Calculated properties

formula	case	method	remark	result
saddle-point configuration for an inward H hop at the Ru(101̄0) surface	the most weakly bound atom of an adsorbed layer of 14.4 H atoms/nm² (10 per cell), with the others left on the surface, between its most stable site up to 2.15 Å deep and that 2.15 to 4.3 Å deep	rev-vdW-DF2	-	height of H relative to the top atomic plane of the clean surface -2.42 Å; shortest d(H–Ru) 1.66 Å; minimum separation between this H and the remaining H adatoms 3.57 Å; Bader effective charge of H -0.19 e
transition state for diffusion of H into the Si-terminated C49-TiSi2(021) surface	axes a < c < b, the most weakly bound atom of an adsorbed layer of 9.8 H atoms/nm² (8 per cell), with the others left on the surface, between its most stable site up to 2.37 Å deep and that 2.37 to 4.73 Å deep	rev-vdW-DF2	the real surface would probably be partly covered by its own adatoms; the saddle leads to a state with another adatom moved	height of H relative to the top atomic plane of the clean surface -3.40 Å; shortest d(H–Si) 1.73 Å; shortest d(H–Ti) 1.78 Å; minimum separation between this H and the remaining H adatoms 3.64 Å; Bader effective charge of H -0.56 e